DFT results

With r2SCAN, we obtain for Ge2SnC2 (space group C2/m, monoclinic) a volume per atom of 14.9 A^3/atom.

With PBEsol, we obtain for HgGa2Te2Se2 (space group P1, triclinic) a computed Eg^dir of 0.734 eV.